Simulation summary

Q: What does r2SCAN+SOC give for Pb substituting for In in Ti3InN [C2/m] (1 in 6) (remark: doubtful: it includes the strain energy of another functional's geometry)?
A: The substitution energy is 0.35 eV.